With r2SCAN, we obtain for Mo2CGe (R3m) (on the lattice of V2CGe) a ⟨dNN⟩ of 2.194 Å and a mean Mo-site bond distance (CN = 3) of 2.073 Å.